Simulation summary

We ran DFT (LDA) on rhenium silver chloride (ReAg2Cl6) [R-3] (remark: not the ground state) and found that its magnetic moment is 0.33 μB/atom.
When chromium platinum sulfide (CrPtS4) [P2/m] is calculated with rev-vdW-DF2, the magnetic moment is 0.40 μB/atom.
We ran DFT (PBEsol) on Fe1 H1 Se2 [Pnnm] (ε_biax = +0.8% in the (001) plane) and found that its magnetic moment is 0.21 μB/atom.
We ran PBE+U on lithium lead vanadium fluoride (LiPbVF6) [P-31c] and found that its magnetic moment is 0.22 μB/atom.
We ran AM05+U on ErGa3 [Pm-3m] (at 5 GPa) and found that its magnetic moment is 0.74 μB/atom.
We ran DFT (PBEsol) on barium ruthenium tin oxide (Ba2RuSnO6) [P4/mmm] (fixed Sr2RuSnO6 cell) and found that its magnetic moment is 0.03 μB/atom.
We ran DFT (LDA) on tantalum vanadium sulfide (TaVS5) [Pmm2] (at 6 GPa) and found that its magnetic moment is 0.00 μB/atom.
We ran DFT (PBE) on manganese cobalt sulfide (MnCoS) [F-43m] and found that its magnetic moment is 1.33 μB/atom.